Computed values

OH-terminated α-cristobalite SiO2(101) bearing 4.9 single Si–OH groups per square nanometer, C atom (in C12H29HfN3; bonded to 2 H, N and C; one of 5 alike) of the adsorbed product of the step O-Hf(NEt2)3* + H → O-Hf(NEt2)2(NEtCHMe)* + H2 (earlier: Hf(NEt2)4 binds at O-H and loses NEt2 as HNEt2), at a coverage of 0.61/nm² | r2SCAN ΔSCF on r2SCAN+rVV10 geometries (remark: not checked against measurements; the product may have lower forms) | core-level C 1s binding-energy shift (relative to C bonded to 2 H, N and C in gaseous Hf(NEt2)4, a mean over 8 such atoms) 0.05 eV | initial-state part of the C 1s shift (relative to C bonded to 2 H, N and C in gaseous Hf(NEt2)4, a mean over 8 such atoms) 0.49 eV | final-state (screening) part of the C 1s shift (relative to C bonded to 2 H, N and C in gaseous Hf(NEt2)4, a mean over 8 such atoms) -0.44 eV
clean β-Si3N4(10-10) surface, C atom (bonded to H and 2 C; one of 5 alike) of intact adsorbed aniline, at a coverage of 0.76/nm² | PBEsol ΔSCF on r2SCAN+rVV10 geometries (remark: not checked against measurements; at best metastable, as a reacted form is lower; a bond of the surface opens; less sure, as electrons probably drifted into a level that the hole pulls down) | C 1s XPS binding-energy shift w.r.t. C bonded to H and 2 C in gas-phase benzenamine, averaged over 5 such atoms 1.46 eV
clean m-HfO2(001), C atom (bonded to 3 H and Al; C-Al 1.95 Å) of intact adsorbed AlMe3, at a coverage of 0.95/nm² | r2SCAN ΔSCF on r2SCAN+rVV10 geometries (remark: not checked against measurements; the surface is metastable, as it has a lower form; at best metastable, as a reacted form is lower) | chemical shift of the carbon 1s binding energy relative to carbon bound to 3 H and Al in vapour-phase trimethylaluminium -1.00 eV | initial-state contribution to the C 1s core-level shift relative to C bonded to 3 H and Al in gas-phase AlMe3 -0.07 eV | final-state part of the C 1s binding-energy shift vs. C bonded to 3 H and Al in gas-phase TMA -0.93 eV
hydroxylated α-Al2O3(0001) (15.3 bridging OH/nm²), C atom (in a molecule with no bond to the surface; bonded to 3 H and Pt; one of 3 alike) of intact adsorbed Pt(MeCp)Me3, at a coverage of 0.73/nm² | HSE06 ΔSCF on r2SCAN+rVV10 geometries (remark: not checked against measurements) | core-level C 1s binding-energy shift (relative to C bonded to 3 H and Pt in gaseous Pt(MeCp)Me3) -0.66 eV
Ru(0001) surface with a monolayer of hydrogen adsorbed at fcc hollow sites, C atom (in C8H21HfO4; bonded to 3 H and C; C-C 1.51 Å) of reacted Hf(OEt)4 (turned into C8H21HfO4 (with H from the slab, on Ru)), at a coverage of 0.63/nm² | PBEsol ΔSCF on r2SCAN+rVV10 geometries (remark: not checked against measurements; other products may be lower; the hole is probably overscreened in this small cell) | core-level C 1s binding-energy shift (relative to C bonded to 3 H and C in gaseous Hf(OEt)4, after adding the adsorbate-free surface's work function) -0.01 eV
hydroxylated anatase TiO2(001) surface (4.7 terminal OH/nm²), C atom (in C4H12N, which has no bond to the surface; bonded to 2 H and 2 C; one of 2 alike) of reacted BuNH2 (turned into C4H12N (with H from the slab, with no bond to the surface)), at a coverage of 0.78/nm² | r2SCAN ΔSCF on r2SCAN+rVV10 geometries (remark: not checked against measurements; the real surface's full reconstruction is left out; other products may be lower) | core-level C 1s binding-energy shift (relative to C bonded to 2 H and 2 C in gaseous BuNH2, a mean over 2 such atoms) 0.13 eV | initial-state part of the C 1s shift (relative to C bonded to 2 H and 2 C in gaseous BuNH2, a mean over 2 such atoms) 1.10 eV | final-state (screening) part of the C 1s shift (relative to C bonded to 2 H and 2 C in gaseous BuNH2, a mean over 2 such atoms) -0.97 eV
bare Ti(0001) surface, C atom (in C2H5O; bonded to 3 H and C) of reacted EtOH (split into C2H5O (on Ti) and H (on Ti)), at a coverage of 0.84/nm² | RPBE ΔSCF on r2SCAN+rVV10 geometries (remark: not checked against measurements; other products may be lower) | core-level C 1s binding-energy shift (relative to C bonded to 3 H and C in gaseous EtOH, after adding the adsorbate-free surface's work function) -1.19 eV
N-incorporated SiO2 on 4H-SiC(11-20), C atom (bonded to 4 Si at 1.86 to 1.93 Å; 3.7 Å from the defect's centre; 3.8 Å into the 4H-SiC from the interface) at interstitial H (charge -1; 6.8 Å into the 4H-SiC from the interface) in a stack | PBEsol ΔSCF on HSE06 geometries (remark: atoms' shifts narrowly missed their lab check; one small model of the interface) | C 1s binding energy shift with respect to the same atom without the defect -0.52 eV | initial-state C 1s binding energy shift relative to the same atom in the defect-free structure -0.48 eV | C 1s chemical shift due to final-state effects, relative to the same atom in the defect-free system -0.04 eV